Calculated properties

We ran DFT (r2SCAN) on CsAmW2O8 (C2/c, No. 15) and found that its Am atomic magnetic moment μ(Am) is 5.43 Bohr magnetons.
We ran DFT (r2SCAN) on EuCuIn4 (Cmcm, No. 63) and found that its elastic constant C44 is 22.9 GPa, its elastic constant C55 is 41.4 GPa and its elastic constant C66 is 24.4 GPa.